How well do first-principles methods describe YPtSn (P-62m)?

Lattice constant c: calculated: DFT (r2SCAN) 4.017 Å | measured: 3.992 Å (Fe2P type)
Lattice constant a: calculated: DFT (r2SCAN) 7.484 Å | measured: 7.433 Å (Fe2P type)